First-principles data

Q: What does RPBE//r²SCAN+rVV10 give for the reaction Ag* + Cl* + SMe2(g) → Ag vacancy + AgCl(SMe2)(g) at a top Ag atom (originally bonded to 4 Cl) on AgCl(100) surface (1.81 nm² cell) (remark: not checked against measurements; the whole slab distorted, so it may not be the real surface)?
A: The overall reaction energy per atom removed is -0.15 eV.